First-principles data

Within one-shot HSE06 on r²SCAN+rVV10 orbitals and geometries, a freestanding (010)-oriented monoclinic Hf₀.₅Zr₀.₅O₂ (P21/c) thin film with a thickness of 6 cation layers (interleaved Hf and Zr planes, top and bottom surfaces each with 2 HCl adsorbed per 27 Å² cell) (remark: not checked against measurements; sensitive to the arrangement of H; the k-mesh can miss a band edge) is found to have an IP (average of both sides) of 8.54 eV, an electron affinity χ (two-surface average) of 3.75 eV and a calculated band gap (counting any surface states) of 4.79 eV.

Within r²SCAN+rVV10, a free-standing (112) film of 8 cation layers cut from tetragonal (P42/nmc) HfO2 (indexed on a 3.6 × 3.6 × 5.2 Å cell, with 2 H2O taken up on each face per 36 Å² cell) (remark: the same calculation in HSE06 missed its lab check; it may have no barrier to the lower form; sensitive to the arrangement of H; only metastable; the k-mesh can miss a band edge) is found to have an E_vac − E_VBM(bulk) averaged over both surfaces of 6.50 eV.

Within r²SCAN+rVV10, an unsupported (111) nanosheet comprising 2 cationic layers of orthorhombic Pca21-ZrO₂ (c is the polar axis, 4 O per 46 Å² exchanged for F on each surface (2 F per O), faces assigned from the as-cleaved polarization) (remark: not checked against measurements; the film left that phase as it relaxed, and what it became depends on the search; the phase may yet survive in DFT; the k-mesh can miss a band edge) is found to have a surface ionization energy at the positive end of the polarization of 9.61 eV, a VBM depth below the vacuum level of the negative polar face of 9.18 eV, an E_vac − E_CBM at the positive polar face of 4.76 eV, a χ (P⁻ surface) of 4.34 eV and a calculated band gap (counting any surface states) of 4.85 eV.

Within r²SCAN+rVV10, a free-standing rutile (P42/mnm) SnO₂(110) slab with 4 cation layers (under +2% biaxial strain, clean surfaces) (remark: the same calculation in HSE06 missed its lab check; the k-mesh can miss a band edge) is found to have an E_vac − E_VBM(bulk) averaged over both surfaces of 8.06 eV.

anatase TiO₂ (110) (bulk I41/amd, free-standing slab, 12 cation layers) (with 1 adsorbed H₂O per face in a 25 Å² surface unit cell) was studied in HSE06 on r²SCAN+rVV10 geometries (remark: not checked against measurements; sensitive to the arrangement of H; the k-mesh can miss a band edge), where its IP (average of both sides) equals 8.59 eV, its electron affinity χ (two-surface average) equals 4.70 eV and its calculated band gap (counting any surface states) equals 3.89 eV.